Computed values

Ru3RhCo5 [Fmm2] by DFT-PBEsol -> D(E) averaged from about 0.4 eV below to about 0.4 eV above E<sub>F</sub> 1.405 states/eV per atom, spin polarisation in the vicinity of the Fermi level 0.05 %, highest spin magnetic moment among all atomic sites 0.750 μB, energy of mixing ΔE<sub>mix</sub> (reference states: Rh<sub>4</sub>Co<sub>5</sub> and Ru<sub>4</sub>Co<sub>5</sub>, both in space group I4/mmm) 1.722 meV per atom
intermetallic Mg<sub>3</sub>Ir<sub>2</sub>Cu [Cmmm] by PET-MAD-S 1.6 (machine-learned potential) (remark: without LO-TO splitting) -> highest Γ-point phonon frequency 360 cm^-1